{"formula": "Al(CH3)2Cl adsorbed on the CH3-precovered Al-terminated Al3Ta(110) surface (8.6 CH3/nm²)", "case": "1.4 nm² cell", "xc": "r2SCAN+rVV10//rev-vdW-DF2", "remark": "the same calculation in rev-vdW-DF2 missed its lab check on clean surfaces; the layer has a lower arrangement that the search missed; it binds differently on the clean surface", "ΔE_ads relative to the clean surface (positive = weaker adsorption) [eV]": 1.08}
{"formula": "CH3C adlayer on the Al-terminated NiAl(100) surface", "case": "1.0 nm² cell", "xc": "rev-vdW-DF2", "remark": "the surface itself rearranges", "work function of the adsorbate-covered surface at 9.0 per nm² [eV]": 3.96, "mean Bader charge per adsorbate at 9.0 per nm² [e]": -2.01}